CuAg3Br4Cl4 (C2/m, No. 12) was studied in LDA, where its electronic DOS in a window of about ±0.4 eV centered on the Fermi energy equals 0.801 states/eV per atom and its maximum spin magnetic moment on a single atom equals 0.001 μ_B.

Within r2SCAN+SOC, CsNaHgF6 (P312, No. 149) is found to have an electronic DOS in a window of about ±0.2 eV centered on the Fermi energy of 1.210 states/eV per atom.